1. Mn2GaC MAX phase, (10-10)-oriented surface: BEEF-vdW, on RPBE's structures H adsorption energy (BEEF-vdW) 0.03 eV
2. orthorhombic tantalum monoboride (Cmcm, No. 63), (010)-oriented surface, slab: large: BEEF-vdW, on RPBE's structures H adsorption energy (BEEF-vdW) -0.92 eV
3. B2 NiSi (Pm-3m), (100) surface: BEEF-vdW, on RPBE's structures H adsorption energy (BEEF-vdW) 0.13 eV, S adsorption energy (BEEF-vdW) -0.62 eV, E_ads(H) − E_ads(S) (BEEF-vdW) 0.75 eV
4. Zr3Bi (I-4), (110) surface: BEEF-vdW, on RPBE's structures H adsorption energy (BEEF-vdW) -0.81 eV
5. monoclinic hafnium nickel arsenide Hf3Ni4As4 (Pm, No. 6), (100)-oriented surface: BEEF-vdW, on RPBE's structures H adsorption energy (BEEF-vdW) -0.74 eV, Cl adsorption energy (BEEF-vdW) -2.97 eV, E_ads(H) − E_ads(Cl) (BEEF-vdW) 2.23 eV
6. Heusler Co2TiSn (Fm-3m), (110) surface: BEEF-vdW, on RPBE's structures H adsorption energy (BEEF-vdW) -0.68 eV, BEEF-vdW adsorption energy of CH3 0.28 eV, BEEF-vdW adsorption energy difference E_ads(H) − E_ads(CH3) -0.96 eV
7. cubic intermetallic BaAu4Bi12 (Im-3, No. 204), (100)-oriented surface: BEEF-vdW, on RPBE's structures H adsorption energy (BEEF-vdW) 0.13 eV, BEEF-vdW adsorption energy of CO 0.01 eV, BEEF-vdW adsorption energy difference E_ads(H) − E_ads(CO) 0.12 eV
8. hexagonal aluminium diboride (P6/mmm, No. 191), (0001)-oriented surface: BEEF-vdW, on RPBE's structures H adsorption energy (BEEF-vdW) -0.33 eV
9. rhombohedral C4 N1 Ti4 W1 (R-3m, No. 166), (10-110)-oriented surface: BEEF-vdW, on RPBE's structures H adsorption energy (BEEF-vdW) -0.06 eV
10. orthorhombic N2 Si1 Ti4 (Cmcm, No. 63), (130)-oriented surface: BEEF-vdW, on RPBE's structures H adsorption energy (BEEF-vdW) -1.14 eV
11. Fe5Ni7 (C2/m), (312) surface: BEEF-vdW, on RPBE's structures H adsorption energy (BEEF-vdW) -0.16 eV
12. Ti3CN2 (P-3m1), (10-12) surface, slab: large: BEEF-vdW, on RPBE's structures H adsorption energy (BEEF-vdW) 0.13 eV
13. cubic intermetallic NbSn (P2_13, No. 198), (100)-oriented surface: BEEF-vdW, on RPBE's structures H adsorption energy (BEEF-vdW) -0.35 eV, N adsorption energy (BEEF-vdW) -0.67 eV, E_ads(H) − E_ads(N) (BEEF-vdW) 0.32 eV
14. YZrPb (P4/nmm), (001) surface: BEEF-vdW, on RPBE's structures H adsorption energy (BEEF-vdW) 0.14 eV
15. Pt2Te3 (R-3m), (0001) surface: BEEF-vdW, on RPBE's structures H adsorption energy (BEEF-vdW) 0.94 eV, S adsorption energy (BEEF-vdW) 0.82 eV, E_ads(H) − E_ads(S) (BEEF-vdW) 0.12 eV
16. hexagonal intermetallic NdZnGa (P6_3mc, No. 186), (10-10)-oriented surface, slab: large: BEEF-vdW, on RPBE's structures H adsorption energy (BEEF-vdW) -0.50 eV
17. monoclinic Cu6Sn5, (102)-oriented surface: BEEF-vdW, on RPBE's structures H adsorption energy (BEEF-vdW) 0.00 eV
18. DyMn2SiC (Cmcm), (112) surface: BEEF-vdW, on RPBE's structures H adsorption energy (BEEF-vdW) -0.93 eV, N adsorption energy (BEEF-vdW) -1.53 eV, E_ads(H) − E_ads(N) (BEEF-vdW) 0.60 eV
19. hexagonal As1 C3 Hf4 (P6_3/mmc, No. 194), (0001)-oriented surface: BEEF-vdW, on RPBE's structures H adsorption energy (BEEF-vdW) -1.06 eV
20. rhombohedral titanium nitride Ti3N2 (R-3c, No. 167), (01-12)-oriented surface: BEEF-vdW, on RPBE's structures H adsorption energy (BEEF-vdW) -0.98 eV
21. rhombohedral nickel oxide Ni15O16 (R-3m, No. 166), (10-14)-oriented surface: BEEF-vdW, on RPBE's structures H adsorption energy (BEEF-vdW) -0.71 eV, O adsorption energy (BEEF-vdW) 1.25 eV, E_ads(H) − E_ads(O) (BEEF-vdW) -1.95 eV
22. TiCrAs2 (P-3m1), (10-10) surface: BEEF-vdW, on RPBE's structures H adsorption energy (BEEF-vdW) -0.34 eV, O adsorption energy (BEEF-vdW) -1.25 eV, E_ads(H) − E_ads(O) (BEEF-vdW) 0.91 eV
23. orthorhombic zirconium titanium nitride ZrTi2N3 (Immm, No. 71), (010)-oriented surface: BEEF-vdW, on RPBE's structures H adsorption energy (BEEF-vdW) 0.03 eV
24. tetragonal yttrium zirconium nitride YZr4N4 (I4/m, No. 87), (310)-oriented surface: BEEF-vdW, on RPBE's structures H adsorption energy (BEEF-vdW) -0.66 eV
25. tetragonal hafnium molybdenum silicide Hf5MoSi4 (P4/m, No. 83), (121)-oriented surface: BEEF-vdW, on RPBE's structures H adsorption energy (BEEF-vdW) -1.03 eV
26. tetragonal scandium iridium silicide Sc5Ir4Si10 (P4/mbm, No. 127), (110)-oriented surface: BEEF-vdW, on RPBE's structures H adsorption energy (BEEF-vdW) -0.47 eV, BEEF-vdW adsorption energy of CO -1.46 eV, BEEF-vdW adsorption energy difference E_ads(H) − E_ads(CO) 1.00 eV
27. monoclinic cobalt aluminum silicide Co3AlSi5 (C2/c, No. 15), (11-2)-oriented surface: BEEF-vdW, on RPBE's structures H adsorption energy (BEEF-vdW) -0.47 eV, S adsorption energy (BEEF-vdW) -1.45 eV, E_ads(H) − E_ads(S) (BEEF-vdW) 0.99 eV
28. tetragonal intermetallic Co4Pt (I4/m, No. 87), (121)-oriented surface: BEEF-vdW, on RPBE's structures H adsorption energy (BEEF-vdW) -0.34 eV, N adsorption energy (BEEF-vdW) -0.08 eV, E_ads(H) − E_ads(N) (BEEF-vdW) -0.25 eV
29. hexagonal zirconium aluminum antimonide Zr5AlSb3 (P6_3/mcm, No. 193), (10-10)-oriented surface: BEEF-vdW, on RPBE's structures H adsorption energy (BEEF-vdW) -0.95 eV
30. cubic barium platinum germanide BaPt4Ge12 (Im-3, No. 204), (310)-oriented surface: BEEF-vdW, on RPBE's structures H adsorption energy (BEEF-vdW) -0.12 eV, BEEF-vdW adsorption energy of CO -1.00 eV, BEEF-vdW adsorption energy difference E_ads(H) − E_ads(CO) 0.87 eV
31. tetragonal strontium copper silicide SrCu9Si4 (I4/mcm, No. 140), (001)-oriented surface, slab: large: BEEF-vdW, on RPBE's structures H adsorption energy (BEEF-vdW) -0.02 eV, S adsorption energy (BEEF-vdW) -1.50 eV, E_ads(H) − E_ads(S) (BEEF-vdW) 1.49 eV
32. tetragonal niobium copper silicide Nb4CuSi (P4/mcc, No. 124), (100)-oriented surface: BEEF-vdW, on RPBE's structures H adsorption energy (BEEF-vdW) -0.89 eV